Calculated properties

[DFT (PBEsol)] ScTe4 (space group P4/mcc), (101) facet, thickness t = 9.7 Å: work function = 5.06 eV
[DFT (PBEsol)] PtFe (space group C2/m), (100) facet, thickness t = 17.3 Å: work function = 5.15 eV
[mBEEF] Hg3Yb (space group P63/mmc), (0001) facet, thickness t = 9.9 Å: work function = 4.02 eV
[HSE06 hybrid DFT] Ni2AgSn, (100) film, about 9 Å thick ({0001} on the underlying hexagonal axes), with Ge for the outermost Sn: work function = 4.60 eV